crystal & symmetry & case & functional & remark & result \\
\hline
AgSc$_{3}$As$_{2}$Te$_{2}$ & #115 & - & DFT-PBEsol & - & hole mass (harmonic mean over directions) 1.168 m_e \\
CaCoNiGe$_{2}$ & #119 & -1% biaxial strain in the (001) plane & DFT (LDA) & doubtful & volume 15 Å³/atom \\
WPtSe$_{2}$Te$_{2}$ & #164 & - & rVV10 & doubtful: differences from other cells or methods may come from unequal k-meshes, smearings or other settings & elastic constant C44 17.20 GPa \\
nickel metaborate & #15 & spins up-up-down-down & DFT-PBEsol & - & largest spin moment on one atom 1.583 μB; energy relative to the parallel start -0.200 meV per Ni atom \\